Computed values

a-Ta0.75N0.25 by DFT (r2SCAN) (remark: a learned potential made the glass; some cells are partly ordered) → mass density 15.2 g cm⁻³
a-Si0.38C0.4N0.22 (density 2.234 g/cm³) by r2SCAN+rVV10 (remark: a learned potential made the glass) → cell pressure -5.0 GPa